Computed values

## zinc-blende ZnS in F-43m, P incorporated on the S sublattice, charge +3, C1 symmetry, local vibrational mode: the 3rd highest of 4 found about its light atoms, mostly of atoms other than the defect's P, in a phonon gap
r²SCAN results
remark: the defect has a further local mode, which wasn't calculated; the cell may be too small
modal KE fraction (S neighbour, 2.19 Å from defect P): 0.40
modal KE fraction (S neighbour, 2.17 Å from defect P): 0.13
fraction of the mode's kinetic energy localized on the defect's P atom: 0.07
fraction of the mode's kinetic energy on a nearby Zn atom (larger contribution of 2 such atoms): 0.06
squared amplitude of the normalized mass-weighted eigenvector on a nearby Zn atom (smaller value of 2 such atoms): 0.04

## the aqueous equilibrium [Ti(C2H4NO2)2(OH)2] ⇌ [TiO(C2H4NO2)2(OH)]⁻ + H⁺, ligand, in any protonation state: glycinate
r²SCAN-D4/SMD//B3LYP-D4 with no outer waters and a literature proton hydration energy results
remark: the same calculation in ωB97M-V/SMD missed its lab check; the method's mean absolute error on like measurements is 4.0 log units
pKa value at 25 °C: 8.3

## a 6-atom In cluster on bare Si(100), with buckled dimers (p(2×2)), lowest flat-lying form
r²SCAN+rVV10 results
remark: the flat form isn't level
d_min(In-In) in the cluster: 2.89 Å
d_min(Si_surf): 2.67 Å
Hirshfeld net spin population N↑ − N↓ of the cluster: 0.0 μ_B
energy to detach the cluster from the support with its shape held frozen (positive if bound): 11.25 eV

## AlN(0001), with NH2 on three in four of the top Al atoms and NH3 on the rest, F atom (in C4HF5; bonded to C; F-C 1.39 Å; one of 3 alike) of reacted hexafluorobutadiene (split into C4HF5 (with H from the slab, on N) and F (with no bond to the surface)), coverage 1.00 per nm²
r²SCAN ΔSCF on r²SCAN+rVV10 geometries results
remark: not checked against measurements; the slab has an unscreened polarization field; other products may be lower
ΔBE F 1s vs. gaseous C4F6 reference averaged over 6 F atoms bonded to C: -4.25 eV
initial-state effect on the fluorine 1s binding-energy shift with respect to F bound to C in gas-phase C4F6, an average over 6 such atoms: -2.79 eV
screening-induced part of the F 1s core-level shift relative to the average of 6 F atoms bonded to C in free C4F6 molecules: -1.46 eV

## amorphous-phase Ga2O3, Ga atom (bonded to 4 O; to 5 O without the defect; 2.28 Å from the defect) at an O vacancy (charge +2; the missing O was bonded to 3 Ga; nearest metals Ga at 2.3 Å, Ga at 2.3 Å, Ga at 2.5 Å, Ga at 3.1 Å and Ga at 3.1 Å)
HSE06 on r²SCAN geometries results
remark: such values missed their lab check; a learned potential made the glass
⁷¹Ga quadrupole coupling constant (C_Q): -17.1 MHz

## an extra Sb atom in hydrogenated amorphous silicon carbide (SiC:H) with 42% H, Fermi level at mid-gap
PBEsol on r²SCAN geometries results
remark: not checked against measurements; the glass is a bond-switching model
most stable charge state: 0.00 e

## zinc-blende GaAs in F-43m, Ta on Ga's site, charge +1, spin 1/2, about D2d symmetry, nucleus: Ga with 4 As at 2.45 to 2.50 Å, 4.04 Å from the atom with the most spin, mean of 4 alike
HSE06 results
N↑ − N↓ in the atom's Voronoi cell: -0.001 electrons
spin-up minus spin-down p occupation in the atom's PAW sphere: -0.002 electrons
d-projected spin magnetization within the atom's PAW sphere: -0.001 electrons

## Zr(cyclo[CCHCHCHCH])CpCl2 adsorbed on Si-terminated ZrSi2(021) (axes c < a < b)
r²SCAN+rVV10//rev-vdW-DF2 results
remark: the same calculation in rev-vdW-DF2 missed its lab check
energy of formation from Zr(s), CH4(g), HCl(g) and H2(g): 6.09 eV

## oxygen-vacancy–nitrogen complex near the interface of an amorphous ZrO2 film on amorphous Al2O3, 0.1 Å deep in a-Al2O3, measured from interface 1
HSE06 results
remark: one site in one model
total spin magnetic moment (q = +1): 0.00 μ_B
minimum bond length at the N atom (N–O bond), charge state +1: 1.484 Å
intrinsic atomic orbital charge, N atom, q = +1: -0.65 e

## unfunctionalized ZrN(100), ordered monolayer of the thiol C8H18S (R-SH → RS* + ½ H2, R = octyl), areal density 3.82 nm⁻², 2-molecule supercell
rev-vdW-DF2 results
remark: this kind of calculation missed its lab check; such changes were mostly too negative
work function change upon coating: 0.93 eV

## gas-phase reaction Sn(CH3)3Cl + HCl → Sn(CH3)2Cl2 + CH4
PBE0-D3(BJ)//ωB97X-D3(BJ) results
remark: the same calculation in ωB97M-V missed its lab check on activation energies
ΔH‡ (298 K, singlet path, vs. separated reactants): 66.6 kJ mol⁻¹

## rock-salt magnesium oxide, Ti-Na pair (Ti_{Mg}–Na_{Mg}), charge -1, spin 1, about C2v symmetry, nucleus: Ti with 6 O at 2.13 to 2.20 Å, part of the defect and with the most spin
PBEsol on HSE06 geometries results
remark: not checked against measurements
⁴⁷Ti quadrupolar coupling constant: -34.5 MHz

## diamond-cubic Ge in Fd-3m, Mn on Ge's site, at the measured lattice, charge -1, spin 2, about Cs symmetry, nucleus: Ge with 4 Ge at 2.43 to 2.45 Å, 4.04 Å from the atom with the most spin
HSE06 results
remark: the isotropic part lacks core polarization
isotropic ⁷³Ge hyperfine constant: -3.67 MHz
⁷³Ge anisotropic hf coupling A_aniso (A∥ = A_iso + 2A_aniso): -0.17 MHz

## hafnium carbide in Fm-3m, vacancy-assisted Si migration, substitutional on the Hf site, paired with V_Hf
RPBE on r²SCAN geometries results
remark: not checked against measurements
impurity–vacancy binding energy (positive if attractive): 1.95 eV

## step in which adsorbed CH3C(CH)(CH3)NH2 and adsorbed O react to give adsorbed CH3C(C)(CH3)NH2 and adsorbed OH on W(110)
rev-vdW-DF2 results
remark: not checked against measurements
reaction energy for separately adsorbed reactants and products: 0.57 eV

## reaction Pt(MeCp)(CH3)3* → Pt(MeCp)(CH3)2* + CH3* on Pt(111)
rev-vdW-DF2 results
remark: this method puts whole depositions too far uphill; an adsorbate's ring lies on the surface, and has nearly left its metal
reaction energy for separately adsorbed reactants and products: -2.09 eV